alpha-NbPd<sub>3</sub> by DFT-PBE => average DOS within approximately ±0.2 eV of the Fermi level 0.468 states/eV per atom, average Fermi velocity 4.579 10⁵ m/s
Ta<sub>2</sub>VN<sub>3</sub> (P-62m) by DFT-r2SCAN => average DOS within approximately ±0.2 eV of the Fermi level 0.177 states/eV per atom, Hill shear modulus 190.8 GPa, modulus of elasticity (Hill average) 478.8 GPa, C<sub>11</sub> 556.0 GPa, C<sub>12</sub> 228.9 GPa, C<sub>13</sub> 164.6 GPa
gamma-TiCu by DFT (LDA) => average DOS within approximately ±0.2 eV of the Fermi level 0.574 states/eV per atom, average Fermi velocity 4.045 10⁵ m/s
Hf2RuC (P63/mmc) by DFT-PBE => average DOS within approximately ±0.2 eV of the Fermi level 0.621 states/eV per atom
TiTaAg2 (P-6m2), cell parameters taken from TiTaCu2 by DFT-PBE => average DOS within approximately ±0.2 eV of the Fermi level 0.977 states/eV per atom
L10 TiGa (P4/mmm) by DFT-PBEsol => average DOS within approximately ±0.2 eV of the Fermi level 0.700 states/eV per atom, average Fermi velocity 4.233 10⁵ m/s, Hill shear modulus 75.15 GPa, modulus of elasticity (Hill average) 188.6 GPa, C<sub>11</sub> 210.9 GPa, C<sub>12</sub> 73.11 GPa
TiN (titanium nitride), +1.6% uniaxial strain parallel to [111] by DFT-r2SCAN => average DOS within approximately ±0.2 eV of the Fermi level 0.412 states/eV per atom, average Fermi velocity 7.203 10⁵ m/s, isotropically averaged Drude plasma energy 7.786 eV, bare in-plane plasma frequency ω<sub>p</sub>,ab 7.860 eV, ω<sub>p</sub> ∥ c 7.636 eV, direction-averaged ρλ 6.038 10⁻¹⁶ Ω m²; vs measured: unstrained TiN (Fm-3m): plasma energy = 7 eV
CsCl-type TiRu, +3% (110) biaxial strain, out-of-plane dimension fixed by DFT-PBE => average DOS within approximately ±0.2 eV of the Fermi level 0.264 states/eV per atom, average Fermi velocity 6.572 10⁵ m/s, strain energy per atom 37.25 meV per atom, avg. in-plane stress (+ = tension) 12.63 GPa